Calculated properties

compound	space group	method	bulk modulus B [GPa]	experimental value
Sc₂Si	Pnma	r²SCAN	84	-
PdPt₈Ru₂	C2/m	r²SCAN	263	-
Ir₃La₅	P4/ncc	r²SCAN	63	-
B₃CoMo₃	Cmcm	r²SCAN	328	-
Sc3Au2In3	P-62m	r²SCAN	90	-
Ag6GaSn	P4/mmm	r²SCAN	92	-
Cl₅O₆Si₂Sm₃	C2/m	r²SCAN	52	-
Au₂Pd₃Ta	Cmmm	r²SCAN	192	-
Pd₃SrZn₂	P6/mmm	r²SCAN	104	-
La4Ti9Si4O30	C2/m	r2SCAN+U	152	-
HfRu3Al2	P4/mmm	r²SCAN	213	-
Cs2HgSiTe4	I-42m	r2SCAN+rVV10	20	-
Mg₃Rh₂Sr₂	C2/m	r²SCAN	47	-
IrNiTe₆	R3̄	r²SCAN	71	-
CGe₂V₄	Pbam	r²SCAN	187	-
CaO₆RhY₂	P2₁/c	r²SCAN	153	-
NiRh₄Sc₅	P4/mmm	r²SCAN	142	-
AsC₂GeMn₄	P6̄m2	r²SCAN	154	-
Al₃Au₄La₂Si	P4̄m2	r²SCAN	104	-
AlIn₄S₆	Cc	r2SCAN+rVV10	35	-
AgSn2Se3	Immm	r²SCAN	61	-
SbTeY	I4/mmm	r2SCAN+rVV10	67	-
scheelite F₄LiLu	-	r²SCAN	93	bulk modulus 85 GPa (scheelite, 298 K, Birch-Murnaghan fit, synchrotron powder XRD)
CuInMg	P6̄2m	r²SCAN	71	-